Calculated properties

Compound, Symmetry, Case, Theory, Result
PtTiSi, No. 62, -, PBEsol, Hill shear modulus 105.0 GPa; E_VRH 269.2 GPa; ν_H 0.282; longitudinal sound velocity v_l (polycrystalline) 5.791 km s⁻¹; S-wave velocity of the polycrystalline material 3.190 km s⁻¹; θ_D from the mean sound velocity 433.6 K
Zn4SSe2Te, Pmm2, -, PET-MAD-S 1.6 (machine-learned potential), bulk modulus K 59 GPa
NiGeS3, No. 162, -, rev-vdW-DF2, net magnetic moment μ 0.09 Bohr magnetons per atom
Ag3Cu2Sc3, No. 189, -, PBEsol, average DOS within approximately ±0.2 eV of the Fermi level 0.641 states/eV per atom; Hill shear modulus 39.43 GPa; E_VRH 104.1 GPa; C11 165.1 GPa; C12 71.69 GPa; C13 73.06 GPa
Mg2Zn5S4Se3, R3m, -, HSE06, enthalpy of formation -1.05 eV atom⁻¹
Fe2Hf, No. 227, spins tetrahedral, WC, computed band gap E_g 0.00 eV
TeSe3O8, Pm, "+2% uniaxial strain along [010], other dimensions held", rev-vdW-DF2, threshold energy for strong absorption (10 per micrometer) 3.652 eV; reflectance (589 nm) 17.25 %; refractive index at a wavelength of 589 nm 2.420; Im(ñ) at 589 nm 0.000; refractive index at a wavelength of 193 nm 1.692; Im(ñ) at 193 nm 1.591
Nb2Y2CSi2, No. 12, on the lattice of Y2Cr2CSi2, optB88-vdW, average DOS within approximately ±0.2 eV of the Fermi level 0.710 states/eV per atom